Calculated properties

BaAs2O6 (C2/c), electrons by HSE06 + SOC → Seebeck coefficient at 600 K (doping 1e+18 per cm³) -495 μV/K, Seebeck coefficient at 600 K (doping 1e+19 per cm³) -299 μV/K, Seebeck coefficient at 600 K (doping 1e+20 per cm³) -126 μV/K
orthorhombic Zn$_{3}$HgSe$_{4}$ (#31), n-type conduction by r²SCAN + SOC → Seebeck coefficient at 300 K (doping 1e+18 per cm³) -208 μV/K, Seebeck coefficient at 300 K (doping 1e+19 per cm³) -69 μV/K
MgBe2As2 (P-3m1), at 300 K by DFT-r2SCAN → median free path (heat carriers) 23 nm, median speed (heat carriers) 3.0 km/s, median lifetime (heat carriers) 7.8 ps
triclinic In$_{4}$Cu$_{3}$AgTe$_{8}$ (#1), valence-band holes by HSE06 + SOC → highest power factor over relaxation time (300 K) 4.9 ×10¹⁰ W/(m K² s), highest power factor over relaxation time (600 K) 14 ×10¹⁰ W/(m K² s), highest power factor over relaxation time (900 K) 25 ×10¹⁰ W/(m K² s)